Calculated properties

When Pb2BiNbO6 in P4/mmm (at 6 GPa) is calculated with LDA, the density of states N(E) averaged over approximately EF ± 0.2 eV is 0.235 states/eV per atom.
When B2 RuAl in Pm-3m is calculated with LDA, the density of states N(E) averaged over approximately EF ± 0.2 eV is 0.750 states/eV per atom and the average vF is 5.833 10⁵ m/s.
We ran r²SCAN on Co4 Fe2 Pb1 Si1 in R-3m and found that its density of states N(E) averaged over approximately EF ± 0.2 eV is 0.472 states/eV per atom, its spin polarization P close to the Fermi level is -28.62 % and its maximum local spin moment is 3.032 μB.
We ran GGA-PBEsol on hcp Zn (at 8 GPa) and found that its density of states N(E) averaged over approximately EF ± 0.2 eV is 0.170 states/eV per atom and its average vF is 14.83 10⁵ m/s.